Computed values

Compound, Symmetry, Theory, Remark, Result
LaY4LiS8, "I-4, No. 82", r2SCAN, -, hole mass (harmonic mean over directions) 0.635 m_e; highest zone-centre vibration of the computed cell 312.3 cm⁻¹
Na3LiSr2Se4, "Cm, No. 8", r2SCAN, -, hole mass (harmonic mean over directions) 0.732 m_e; highest zone-centre vibration of the computed cell 297.0 cm⁻¹; energy of mixing from Li2SrSe2 and Na2SrSe2 in the P-3m1 structure 14.65 meV/atom
LuH2S2Cl, P21/m, PBEsol, doubtful, hole mass (harmonic mean over directions) 0.779 m_e
HgAg2SiS4, "I-42m, No. 121", mTASK, -, hole mass (harmonic mean over directions) 0.981 m_e
Zn3Al2Te6, "R3, No. 146", mTASK, -, hole mass (harmonic mean over directions) 0.628 m_e
Al4SeS3H4, "P1, No. 1", optB88-vdW, doubtful: the cell isn't fully relaxed, hole mass (harmonic mean over directions) 2.491 m_e; energy of mixing from AlSeH and AlSH in the P1 structure 4.269 meV/atom
AlAsO4 (aluminum arsenate), "I4_1/amd, No. 141", PBEsol, doubtful, hole mass (harmonic mean over directions) 1.635 m_e
BaSrSe2O8, "R-3, No. 148", MS-PBEl, -, hole mass (harmonic mean over directions) 3.153 m_e
KLaTl2I6, R3, PBEsol, -, hole mass (harmonic mean over directions) 0.919 m_e; shear modulus (Hill average) 2.45 GPa; Young's modulus (Hill average) 6.85 GPa; elastic constant C11 17.24 GPa; elastic constant C12 13.54 GPa
CdZn3STe3, "Amm2, No. 38", r2SCAN, -, hole mass (harmonic mean over directions) 0.259 m_e; highest zone-centre vibration of the computed cell 267.1 cm⁻¹
Sr2PdPtH8, "C2/m, No. 12", PBEsol, -, hole mass (harmonic mean over directions) 0.544 m_e; shear modulus (Hill average) 19.06 GPa; Young's modulus (Hill average) 49.62 GPa; Poisson's ratio (Hill average) 0.302; longitudinal speed of sound in a polycrystal 3.441 km/s
Mg2CdI6, "C2/m, No. 12", r2SCAN+D4, doubtful, hole mass (harmonic mean over directions) 0.773 m_e
Ca3Al2S6, "R3, No. 146", r2SCAN+rVV10, -, hole mass (harmonic mean over directions) 4.087 m_e
K4SSe, "P4/mmm, No. 123", MS-B86bl, doubtful, hole mass (harmonic mean over directions) 4.565 m_e
SrCdO2, "R-3m, No. 166", PBEsol+D3(BJ), doubtful, hole mass (harmonic mean over directions) 0.984 m_e
Ga2TeSe2, "Cm, No. 8", r2SCAN+D3(BJ), doubtful, hole mass (harmonic mean over directions) 0.361 m_e
Zr2S3Se, "Pm, No. 6", TPSS, -, hole mass (harmonic mean over directions) 0.744 m_e
CsRb2MgCl5, Immm, r2SCAN, doubtful, hole mass (harmonic mean over directions) 3.418 m_e
Sr3Zn2O5, "Immm, No. 71", PBEsol, doubtful: the gap is so narrow that the bands may be inverted, hole mass (harmonic mean over directions) 1.709 m_e
RbKSe, "P4_2/mmc, No. 131", MS-B86bl, -, hole mass (harmonic mean over directions) 2.973 m_e
FrK2TaO4, "I-42m, No. 121", MS1, -, hole mass (harmonic mean over directions) 3.047 m_e
Ca3Hf2PbO9, P-3m1, PBEsol, -, hole mass (harmonic mean over directions) 1.404 m_e
N2IBrCl2, P-1, PBEsol+D3(BJ), doubtful, hole mass (harmonic mean over directions) 1.375 m_e
ZnInAsS, "R3m, No. 160", r2SCAN, -, hole mass (harmonic mean over directions) 0.153 m_e
SrAuSF, "P4/nmm, No. 129", r2SCAN, -, hole mass (harmonic mean over directions) 0.799 m_e
Rb2InH5, "I4mm, No. 107", r2SCAN, -, hole mass (harmonic mean over directions) 1.069 m_e
AuC2N3, "Cmcm, No. 63", SOGGA, doubtful, hole mass (harmonic mean over directions) 0.787 m_e
Rb2LuGaBr6, "R-3, No. 148", r2SCAN, doubtful, hole mass (harmonic mean over directions) 0.869 m_e
Cd2Mg2S3Se, "R3m, No. 160", r2SCAN+D4, -, hole mass (harmonic mean over directions) 0.514 m_e
LuInNb2O8, "Cm, No. 8", r2SCAN+D3(BJ)-ATM, -, hole mass (harmonic mean over directions) 3.297 m_e
K3YNb2O8, "P-3m1, No. 164", r2SCAN+D3(BJ)-ATM, -, hole mass (harmonic mean over directions) 3.318 m_e
Al4N3P, "Cm, No. 8", r2SCAN+D3(BJ)-ATM, -, hole mass (harmonic mean over directions) 0.398 m_e